Calculated properties

With PBE+D3(BJ), we obtain for neutral Se_S in In2Ga2SSe3 (P3m1, No. 156) (32-atom cell, from the pure elements) an E_f of 0.16 eV.
Calculations on neutral v_Al in MoAl12 (Im-3, No. 204) (26-atom cell, Mo-rich) with DFT (PBEsol) yield an E_f of 1.65 eV.
With PET-OMat-S (machine-learned potential), we obtain for neutral In_Sc (site 2 of 3) in Sc5InN6 (P2/m, No. 10) (24-atom cell, from the pure elements) an E_f of 4.63 eV.
Calculations on neutral v_Mg in MgZnO2 (R3m, No. 160) (28-atom cell, from the pure elements) with DFT (PBEsol) yield an E_f of 8.84 eV.
Calculations on neutral Y_Au in YAuO2 (P6_3/mmc, No. 194) (under -1.5% of biaxial strain in the (0001) plane, 32-atom cell, from the pure elements) with DFT (r2SCAN) (remark: doubtful: it includes the strain energy of another functional's geometry) yield an E_f of -2.57 eV.
With PBE+D3(BJ), we obtain for neutral N_i in TlInN2 (P3m1, No. 156) (32-atom cell, from the pure elements) (remark: doubtful: it includes the strain energy of another functional's geometry) an E_f of 3.34 eV.
With DFT (PBEsol), we obtain for neutral He_i in Sc2BC2 (I4/mmm, No. 139) (25-atom cell, from the pure elements) an E_f of 1.96 eV.
Calculations on neutral v_O in alpha-gallium(III) oxide (R-3c, No. 167) (40-atom cell, O-rich) with DFT (LDA) (remark: doubtful: it includes the strain energy of another functional's geometry) yield an E_f of 5.33 eV.